Calculated properties

## Hf3ZrS6Se2 (#6), neutral sulfur self-interstitial (S_i), pure-element reservoirs, 24-atom supercell
r2SCAN+SOC results
remark: doubtful: it includes the strain energy of another functional's geometry
defect formation energy: 1.46 eV

## GaAl3N2As2 (#156), neutral nitrogen vacancy (V_N) (next to 4 Al), pure-element reservoirs, 32-atom supercell
PET-OMat-S (machine-learned potential) results
defect formation energy: 2.92 eV

## TaSnSSe3 (P3m1), neutral Sn-on-S antisite, 24-atom cell, from the pure elements
PET-OMat-S (machine-learned potential) results
remark: doubtful: it includes the strain energy of another functional's geometry
defect formation energy: 2.13 eV

## Mg2YAu (#216), neutral antisite yttrium on the magnesium sublattice (Y_Mg) (next to 4 Mg and 4 Y), pure-element reservoirs, 32-atom supercell
r2SCAN meta-GGA results
defect formation energy: 0.87 eV

## Ca2PdAu3In2 (#156), neutral gold vacancy (V_Au) (next to 1 Au, 4 Ca, 3 In and 3 Pd), pure-element reservoirs, 32-atom supercell
WC results
remark: doubtful: it includes the strain energy of another functional's geometry
defect formation energy: 1.32 eV

## NbVI6 (#162), neutral lithium interstitial (Li_i), pure-element reservoirs, 24-atom supercell
DFT-LDA results
remark: doubtful: it includes the strain energy of another functional's geometry
defect formation energy: -1.54 eV

## Sc3Rh2PdGa3 (#157), neutral antisite scandium on the rhodium sublattice (Sc_Rh), pure-element reservoirs, 27-atom supercell
DFT (PBEsol) results
defect formation energy: 2.32 eV

## Na2CdSnCl6 (#146), neutral chlorine self-interstitial (Cl_i), pure-element reservoirs, 40-atom supercell
N12 results
remark: doubtful: it includes the strain energy of another functional's geometry
defect formation energy: 0.99 eV

## Ca2ZnO3 (Immm), neutral O vacancy (site 2 of 2), 30-atom cell, from the pure elements
SevenNet-l3i5 (machine-learned potential) results
defect formation energy: 5.08 eV

## Ga4PAs2Sb (#111), neutral antisite phosphorus on the arsenic sublattice (P_As), pure-element reservoirs, 32-atom supercell
r2SCAN+D3(BJ)-ATM results
remark: doubtful: it includes the strain energy of another functional's geometry
defect formation energy: -0.01 eV

## CdZn3Sn2O8 (R-3m), neutral Zn vacancy, 28-atom cell, from the pure elements
HSE06 hybrid DFT results
remark: doubtful: it includes the strain energy of another functional's geometry
defect formation energy: 7.50 eV

## Ti7CuAl6 (P2/m), neutral Al vacancy (site 3 of 3), 28-atom cell, from the pure elements
HSE06 hybrid DFT results
remark: doubtful: it includes the strain energy of another functional's geometry
defect formation energy: 3.13 eV